Simulation summary

SbAs3Te3 (space group Cm) | r²SCAN+D3(BJ) (remark: doubtful: it includes the strain energy of another functional's geometry) | energy of mixing ΔE_mix (reference states: Sb4Te3 and As4Te3, both in space group R-3m) 0.818 meV atom⁻¹